Computed values

crystal & system & theory & remark & result \\
\hline
isolated Y⁰–Mo⁰ atom pair & lowest electronic state found, relative to the separate atoms & scalar-relativistic PBE0 & not checked against measurements & interatomic potential at 1.3 Å 45.82 eV; interatomic potential at 1.4 Å 27.57 eV; interatomic potential at 1.5 Å 15.97 eV; interatomic potential at 1.6 Å 8.741 eV; interatomic potential at 1.8 Å 1.687 eV; interatomic potential at 2 Å -0.753 eV \\
isolated He⁰–Ar⁰ atom pair & lowest electronic state found, relative to the separate atoms & scalar-relativistic PBE0 & the same calculation in r2SCAN missed its lab check on noble gases' repulsion below 80 eV & interatomic potential at 0.05 Å 7409.6 eV; interatomic potential at 0.07 Å 4743.0 eV; interatomic potential at 0.1 Å 2836.3 eV; interatomic potential at 0.125 Å 2005.8 eV; interatomic potential at 0.15 Å 1492.3 eV; interatomic potential at 0.2 Å 920.7 eV \\
an isolated pair of neutral Cs and Os atoms & lowest electronic state found, relative to the separate atoms & scalar-relativistic MP2 & not checked against measurements; lacks spin-orbit coupling, which matters here & interatomic potential at 1.2 Å 137.6 eV; interatomic potential at 1.3 Å 88.88 eV; interatomic potential at 1.4 Å 57.10 eV; interatomic potential at 1.5 Å 36.52 eV; interatomic potential at 1.6 Å 22.89 eV; interatomic potential at 1.8 Å 7.945 eV \\
an isolated pair of neutral Mn and Ru atoms & lowest electronic state found, relative to the separate atoms & scalar-relativistic MP2 & not checked against measurements; far from CCSD(T), as second order isn't enough & interatomic potential at 1.2 Å 30.02 eV; interatomic potential at 1.3 Å 14.15 eV \\
an isolated pair of neutral Ba and Hf atoms & lowest electronic state found, relative to the separate atoms & scalar-relativistic ωB97M-V & not checked against measurements; lacks spin-orbit coupling, which matters here & interatomic potential at 1.8 Å 13.16 eV; interatomic potential at 2 Å 5.616 eV; interatomic potential at 2.2 Å 2.097 eV; interatomic potential at 2.4 Å 0.662 eV; interatomic potential at 2.6 Å 0.213 eV \\
an isolated pair of neutral Ga and Rb atoms & lowest electronic state found, relative to the separate atoms & scalar-relativistic r2SCAN & not checked against measurements & interatomic potential at 2 Å 3.400 eV; interatomic potential at 2.2 Å 1.519 eV; interatomic potential at 2.4 Å 0.500 eV; interatomic potential at 2.6 Å -0.029 eV; interatomic potential at 2.8 Å -0.270 eV \\
an isolated pair of neutral He and Zn atoms & lowest electronic state found, relative to the separate atoms & scalar-relativistic Hartree-Fock & not checked against measurements & interatomic potential at 0.6 Å 79.94 eV; interatomic potential at 0.7 Å 49.78 eV; interatomic potential at 0.8 Å 31.43 eV; interatomic potential at 0.9 Å 20.07 eV; interatomic potential at 1 Å 13.11 eV; interatomic potential at 1.1 Å 8.838 eV \\
an isolated pair of neutral Zr and Nb atoms & lowest electronic state found, relative to the separate atoms & scalar-relativistic ωB97M-V & not checked against measurements & interatomic potential at 1.3 Å 43.04 eV; interatomic potential at 1.4 Å 24.77 eV; interatomic potential at 1.5 Å 13.22 eV; interatomic potential at 1.6 Å 6.087 eV; interatomic potential at 1.8 Å -0.636 eV; interatomic potential at 2 Å -2.496 eV \\
an isolated pair of neutral Zn and Zr atoms & lowest electronic state found, relative to the separate atoms & scalar-relativistic r2SCAN & not checked against measurements & interatomic potential at 0.7 Å 571.3 eV; interatomic potential at 0.8 Å 331.1 eV; interatomic potential at 0.9 Å 202.5 eV \\
isolated Si⁰–Ru⁰ atom pair & lowest electronic state found, relative to the separate atoms & scalar-relativistic Hartree-Fock & not checked against measurements & interatomic potential at 1.1 Å 64.36 eV; interatomic potential at 1.2 Å 40.55 eV; interatomic potential at 1.3 Å 25.62 eV; interatomic potential at 1.4 Å 15.71 eV; interatomic potential at 1.5 Å 9.456 eV; interatomic potential at 1.6 Å 5.536 eV \\
isolated He⁰–La⁰ atom pair & lowest electronic state found, relative to the separate atoms & scalar-relativistic Hartree-Fock & not checked against measurements & interatomic potential at 0.1 Å 7571.2 eV; interatomic potential at 0.125 Å 5251.3 eV; interatomic potential at 0.15 Å 3851.5 eV; interatomic potential at 0.2 Å 2288.0 eV; interatomic potential at 0.25 Å 1453.3 eV; interatomic potential at 0.3 Å 968.1 eV \\
isolated Br⁰–Rh⁰ atom pair & lowest electronic state found, relative to the separate atoms & scalar-relativistic Hartree-Fock & not checked against measurements & interatomic potential at 0.3 Å 9680.3 eV; interatomic potential at 0.45 Å 3274.8 eV; interatomic potential at 0.5 Å 2328.2 eV; interatomic potential at 0.6 Å 1268.4 eV; interatomic potential at 0.7 Å 753.0 eV; interatomic potential at 0.8 Å 467.3 eV \\
isolated Ga⁰–Y⁰ atom pair & lowest electronic state found, relative to the separate atoms & scalar-relativistic CCSD(T) & not checked against measurements; less sure, as one determinant describes the pair poorly & interatomic potential at 2.4 Å -0.720 eV \\
isolated As⁰–Mo⁰ atom pair & lowest electronic state found, relative to the separate atoms & scalar-relativistic CCSD(T) & not checked against measurements & interatomic potential at 1 Å 160.9 eV; interatomic potential at 1.1 Å 104.3 eV; interatomic potential at 1.3 Å 43.75 eV; interatomic potential at 1.4 Å 27.30 eV; interatomic potential at 1.5 Å 16.28 eV; interatomic potential at 1.6 Å 8.994 eV \\
isolated Mg⁰–Xe⁰ atom pair & lowest electronic state found, relative to the separate atoms & scalar-relativistic Hartree-Fock & not checked against measurements & interatomic potential at 1.1 Å 86.59 eV; interatomic potential at 1.2 Å 62.44 eV; interatomic potential at 1.3 Å 45.93 eV; interatomic potential at 1.4 Å 34.03 eV; interatomic potential at 1.5 Å 25.23 eV; interatomic potential at 1.6 Å 18.68 eV \\
isolated Ti⁰–Pt⁰ atom pair & lowest electronic state found, relative to the separate atoms & scalar-relativistic LDA & not checked against measurements; lacks spin-orbit coupling, which matters here & interatomic potential at 1.6 Å -0.242 eV; interatomic potential at 1.8 Å -5.100 eV; interatomic potential at 2 Å -6.490 eV \\
an isolated pair of neutral He and Nb atoms & lowest electronic state found, relative to the separate atoms & scalar-relativistic r2SCAN & not checked against measurements & interatomic potential at 1.3 Å 4.986 eV; interatomic potential at 1.4 Å 3.007 eV; interatomic potential at 1.5 Å 1.769 eV; interatomic potential at 1.6 Å 1.013 eV; interatomic potential at 1.8 Å 0.312 eV; interatomic potential at 2 Å 0.104 eV \\
isolated Ni⁰–Pd⁰ atom pair & lowest electronic state found, relative to the separate atoms & scalar-relativistic r2SCAN & not checked against measurements & interatomic potential at 0.3 Å 8174.6 eV; interatomic potential at 0.35 Å 5491.0 eV; interatomic potential at 0.4 Å 3806.8 eV; interatomic potential at 0.45 Å 2729.6 eV; interatomic potential at 0.5 Å 2000.4 eV; interatomic potential at 0.6 Å 1044.6 eV \\
an isolated pair of neutral Li atoms & lowest electronic state found, relative to the separate atoms & scalar-relativistic PBE0 & not checked against measurements & interatomic potential at 0.25 Å 202.9 eV; interatomic potential at 0.3 Å 147.4 eV; interatomic potential at 0.35 Å 109.5 eV; interatomic potential at 0.4 Å 82.46 eV; interatomic potential at 0.45 Å 62.70 eV; interatomic potential at 0.5 Å 48.12 eV \\
an isolated pair of neutral Sn and Bi atoms & lowest electronic state found, relative to the separate atoms & scalar-relativistic PBE0 & not checked against measurements; lacks spin-orbit coupling, which matters here & interatomic potential at 1.2 Å 150.3 eV; interatomic potential at 1.3 Å 97.55 eV; interatomic potential at 1.4 Å 63.73 eV; interatomic potential at 1.5 Å 41.70 eV; interatomic potential at 1.6 Å 27.10 eV; interatomic potential at 1.8 Å 10.65 eV \\
isolated H⁰–Ar⁰ atom pair & lowest electronic state found, relative to the separate atoms & scalar-relativistic PBE0 & not checked against measurements & interatomic potential at 0.6 Å 40.02 eV; interatomic potential at 0.7 Å 23.80 eV; interatomic potential at 0.8 Å 14.78 eV; interatomic potential at 0.9 Å 9.706 eV; interatomic potential at 1 Å 6.722 eV; interatomic potential at 1.1 Å 4.860 eV \\
isolated Ru⁰–In⁰ atom pair & lowest electronic state found, relative to the separate atoms & scalar-relativistic PBE0 & not checked against measurements & interatomic potential at 0.8 Å 592.2 eV; interatomic potential at 0.9 Å 363.6 eV; interatomic potential at 1 Å 233.0 eV; interatomic potential at 1.1 Å 152.2 eV; interatomic potential at 1.2 Å 99.87 eV; interatomic potential at 1.3 Å 65.49 eV \\
pair of neutral Se atoms in vacuum & lowest electronic state found, relative to the separate atoms & scalar-relativistic PBE0 & not checked against measurements & interatomic potential at 1.2 Å 55.68 eV; interatomic potential at 1.3 Å 35.06 eV; interatomic potential at 1.4 Å 21.10 eV; interatomic potential at 1.5 Å 11.72 eV; interatomic potential at 1.6 Å 5.519 eV; interatomic potential at 1.8 Å -1.012 eV \\
an isolated pair of neutral Hf and Pb atoms & lowest electronic state found, relative to the separate atoms & scalar-relativistic Hartree-Fock & not checked against measurements; lacks spin-orbit coupling, which matters here & interatomic potential at 1.2 Å 145.9 eV; interatomic potential at 1.3 Å 98.25 eV; interatomic potential at 1.4 Å 66.94 eV; interatomic potential at 1.5 Å 45.80 eV; interatomic potential at 1.6 Å 31.50 eV; interatomic potential at 1.8 Å 14.89 eV \\